First-principles data

the gas-phase reaction Al(NMe2)3 + H2S → Al(NMe2)2(SH) + HNMe2 was studied in r²SCAN-D4//PBE0-D3(BJ) (remark: not checked against measurements), where its ΔH(298 K) of reaction equals -28.5 kJ mol⁻¹.
the gas-phase reaction cyclo[CH(CH3)CH2CH2CH2CH2CH2] → cyclo[CH2CH2CH2CH2CH2CH] + CH3 was studied in ωB97M-V//PBE0-D3(BJ), where its enthalpy change for the reaction at 298 K equals 373.7 kJ mol⁻¹.
the gas-phase reaction RuCp2 + H2 → RuCpH + CpH was studied in ωB97M-V//PBE0-D3(BJ) (remark: not checked against measurements), where its ΔH(298 K) of reaction equals 356.6 kJ mol⁻¹, its ΔG (298 K, 1 bar) equals 327 kJ mol⁻¹, its ΔG (500 K, 1 bar) equals 307 kJ mol⁻¹ and its ΔG (700 K, 1 bar) equals 288 kJ mol⁻¹.
Within ωB97M-V//PBE0-D3(BJ), the gas-phase reaction Si(OEt)4 + NH3 → Si(NH2)(OEt)3 + EtOH (remark: not checked against measurements) is found to have a ΔH(298 K) of reaction of 51.6 kJ mol⁻¹, a ΔG (298 K, 1 bar) of 36 kJ mol⁻¹, a ΔG (500 K, 1 bar) of 23 kJ mol⁻¹ and a ΔG (700 K, 1 bar) of 10 kJ mol⁻¹.
the gas-phase reaction Si(CH3)3(OCH3) + cyclo[NHSiH2NHSiH2] → Si(CH3)3(NHSiH2NHSiH2OCH3) (second reactant: a molecular model of a silazane ring of two Si; surface modeled: silicon nitride) was studied in PW6B95-D3(BJ)//ωB97X-D3(BJ) (remark: not checked against measurements; a structure keeps a stray imaginary mode), where its molar reaction enthalpy ΔrH at T = 298 K equals -99.1 kJ mol⁻¹.
the gas-phase reaction InH2(vinyl) → InH + C2H4 was studied in r²SCAN-D4//PBE0-D3(BJ) (remark: not checked against measurements), where its ΔH(298 K) of reaction equals -5.6 kJ mol⁻¹.
the gas-phase reaction Sc(N(CH3)2)3 → Sc(N(CH3)2)2 + N(CH3)2 was studied in RPBE//PBE0-D3(BJ) (remark: not checked against measurements), where its enthalpy change for the reaction at 298 K equals 308.6 kJ mol⁻¹.
the gas-phase reaction NH3 + Si(OCH3)(OSiH3)3 → Si(OH)(OSiH3)3 + CH3NH2 (second reactant: a molecular model of a methoxy group; surface modeled: silica) was studied in CCSD(T)//ωB97X-D3(BJ) (remark: not checked against measurements), where its molar reaction enthalpy ΔrH at T = 298 K equals -10.2 kJ mol⁻¹.
Within rev-vdW-DF2//PBE0-D3(BJ), the gas-phase reaction CHICO → CHI + CO (remark: not checked against measurements; a ground state's spin is unsure) is found to have an enthalpy change for the reaction at 298 K of 301.5 kJ mol⁻¹.
Within r²SCAN-D4//ωB97X-D3(BJ), the gas-phase ligand exchange Ni(CH2CHCH2)Cp + SiH2Cl2 → NiHCp + SiHCl2CH2CHCH2 (remark: not checked against measurements) is found to have a molar reaction enthalpy ΔrH at T = 298 K of 121.6 kJ mol⁻¹.
the gas-phase reaction BHF2 → BF + HF was studied in optB88-vdW//PBE0-D3(BJ) (remark: not checked against measurements), where its enthalpy change for the reaction at 298 K equals 366.9 kJ mol⁻¹.
the protonolysis reaction Al(CH₃)₂Cl(g) + HI(g) → Al(CH₃)ClI(g) + CH₄(g) was studied in PW6B95-D3(BJ)//ωB97X-D3(BJ), where its molar reaction enthalpy ΔrH at T = 298 K equals -147.4 kJ mol⁻¹.
the gas-phase reaction InCl2(NHEt) → InHCl2 + HN=CHMe was studied in r²SCAN-D4//PBE0-D3(BJ) (remark: not checked against measurements), where its ΔH(298 K) of reaction equals 92.1 kJ mol⁻¹.
the gas-phase reaction RhBr3 + H2 → RhHBr2 + HBr was studied in CCSD(T)//PBE0-D3(BJ) (remark: not checked against measurements; a ground state's spin is unsure), where its ΔH(298 K) of reaction equals 10.3 kJ mol⁻¹.
the gas-phase reaction Cu(P(CH3)3)(acac) → Cu(P(CH3)3) + acac (acac: acetylacetonate) was studied in PBE0-D3(BJ) (remark: not checked against measurements), where its enthalpy change for the reaction at 298 K equals 409.3 kJ mol⁻¹ and its entropy change of the reaction at 298 K and 1 bar equals 193 J/(mol K).
Within ωB97M-V//PBE0-D3(BJ), the gas-phase reaction V(NtBu)(OiPr)3 → V(NtBu)(OH)(OiPr)2 + propene (remark: not checked against measurements) is found to have a ΔH(298 K) of reaction of 74.0 kJ mol⁻¹, a ΔG (298 K, 1 bar) of 15 kJ mol⁻¹, a ΔG (500 K, 1 bar) of -27 kJ mol⁻¹ and a ΔG (700 K, 1 bar) of -70 kJ mol⁻¹.
Within CCSD(T)//ωB97X-D3(BJ), RhH(CO)₄ + OH → Rh(CO)₄ + H₂O (abstraction, gas phase) (remark: the same calculation in ωB97M-V missed its lab check on transition metals' reaction enthalpies) is found to have a molar reaction enthalpy ΔrH at T = 298 K of -201.9 kJ mol⁻¹.
Within r²SCAN+rVV10//PBE0-D3(BJ), the gas-phase reaction CH3CH(CH3)CH3 → CH3CHCH3 + CH3 is found to have an enthalpy change for the reaction at 298 K of 329.4 kJ mol⁻¹.
Within optB88-vdW//PBE0-D3(BJ), the gas-phase reaction NbH3Cp2 → NbHCp2 + H2 (remark: not checked against measurements) is found to have an enthalpy change for the reaction at 298 K of 95.3 kJ mol⁻¹.
Within RPBE//PBE0-D3(BJ), the gas-phase reaction TiCl4 → TiCl3 + Cl is found to have an enthalpy change for the reaction at 298 K of 380.4 kJ mol⁻¹.
Within rev-vdW-DF2//PBE0-D3(BJ), the gas-phase reaction WO2Cl2 → WOCl2 + O (remark: not checked against measurements; a ground state's spin is unsure) is found to have an enthalpy change for the reaction at 298 K of 742.7 kJ mol⁻¹.
Within r²SCAN+rVV10//PBE0-D3(BJ), the gas-phase reaction cyclo[CH(SiCl3)CHCHCHCH] → cyclo[C(SiCl3)CHCHCHCH] + H (remark: not checked against measurements) is found to have an enthalpy change for the reaction at 298 K of 328.5 kJ mol⁻¹.
the gas-phase reaction MoOCl4 + Si(OH)(OSiH3)3 → MoO(OH)Cl3 + SiCl(OSiH3)3 (second reactant: a molecular model of a lone silanol; surface modeled: silica) was studied in PW6B95-D3(BJ)//ωB97X-D3(BJ) (remark: not checked against measurements), where its molar reaction enthalpy ΔrH at T = 298 K equals 20.3 kJ mol⁻¹.
the metathesis reaction ZrF₄ + AlH(CH₃)₂ → ZrHF₃ + Al(CH₃)₂F in the gas phase was studied in ωB97M-V//ωB97X-D3(BJ) (remark: not checked against measurements), where its molar reaction enthalpy ΔrH at T = 298 K equals 21.8 kJ mol⁻¹, its molar Gibbs energy change on reaction at 100 °C and a pressure of 1 bar equals 16.7 kJ mol⁻¹, its molar Gibbs energy change on reaction at 200 °C and a pressure of 1 bar equals 15.4 kJ mol⁻¹, its molar Gibbs energy change on reaction at 300 °C and a pressure of 1 bar equals 14.0 kJ mol⁻¹ and its molar Gibbs energy change on reaction at 400 °C and a pressure of 1 bar equals 12.7 kJ mol⁻¹.